DFT results

According to PBEsol, the band of the Si-H stretch of SiH bonded to three Si (one mode per cell) at the reacting site after the step N-H* + SiMe3(NMe2) → N-SiMe3* + HNMe2 on Si(100)-(2×1), with one NH2 and one H on each dimer, and every NH2 on the same side of the row (1.2 nm² cell) (remark: not checked against measurements; the product may have lower forms; rough, from few k-points) has an infrared intensity per cell, sum of the two in-plane polarizations of 38 km/mol.
At the r2SCAN+rVV10 level, the band of the Mo-O stretch of OH bonded to Mo (one mode per cell) at the reacting site after the step O-MoCl4* + H2O + H2O → O-MoCl3(OH)* + HCl + H2O (earlier: MoCl5 binds at O-H and loses Cl as HCl) on hydroxylated α-cristobalite SiO2(101) (single silanols, 4.9 OH/nm²) (lateral cell size 1.6 nm²) (remark: not checked against measurements; the product may have lower forms) shows an IR intensity per cell with the field normal to the surface of 13 km/mol.
According to PBEsol, the band of the Ge-H stretch of GeH bonded to three Ge (mixed with the Si-H stretch of SiH bonded to Ge; one mode per cell) at the reacting site after the step SiH3* → SiH* + H2(g) (at two bonded surface atoms (Ge-SiH3 and Ge-H)) on otherwise H-saturated Ge(110) surface (lateral cell size 1.4 nm²) (remark: not checked against measurements; the product may have lower forms) has an IR intensity per cell with the field normal to the surface of 5.2 km/mol.
At the PBEsol level, the band of the antisymmetric C-H stretch of CH2 bonded to C and S (mixed with the antisymmetric C-H stretch of CH3 bonded to C; one mode per cell) at the reacting site after the step OH* + EtSH → SEt* + H2O on hydroxylated monoclinic HfO2(-111) slab carrying 2.3 bridging and 2.3 terminal OH groups per square nanometer (lateral cell size 1.3 nm²) (remark: not checked against measurements; the product may have lower forms; rough, from few k-points) shows an infrared intensity per cell, sum of the two in-plane polarizations of 6.0 km/mol.
According to PBEsol, the band of the bend of CH bonded to two C (mixed with the C-C stretch of CH bonded to two C; the highest in wavenumber of 7 such; one mode per cell) at the reacting site after the step O-H* + Hf(MeCp)2Me(OMe) → O-Hf(MeCp)2(OMe)* + CH4 on hydroxylated α-Al2O3(0001), with 15.3 bridging OH per nm² (1.4 nm² cell) (remark: not checked against measurements; the product may have lower forms; rough, from few k-points) has an infrared intensity per cell, sum of the two in-plane polarizations of 9.4 km/mol.
At the rev-vdW-DF2 level, the band of the Si-N stretch of NH2 bonded to Si (mixed with the motion of the slab's own bonds; 2 modes per cell) at the reacting site before the step N-H* + SiMe2(NMe2)2 → N-SiMe(NMe2)2* + CH4 on β-Si3N4(0001) with 6.0 NH2 and 6.0 NH per nm² (1.5 nm² cell) (remark: not checked against measurements) shows an IR intensity per cell with the field normal to the surface of 39 km/mol.
At the r2SCAN+rVV10 level, the band of the rock of CH3 bonded to C (mixed with the C-C stretch of CH3 bonded to C; the lower in wavenumber of 2 such; one mode per cell) at the reacting site after the step EtSH → SEt* + H* (EtSH dissociates at a bond to H) on bare Ru(0001) (1.0 nm² cell) (remark: not checked against measurements; the product may have lower forms) shows an IR intensity per cell with the field normal to the surface of 4.4 km/mol.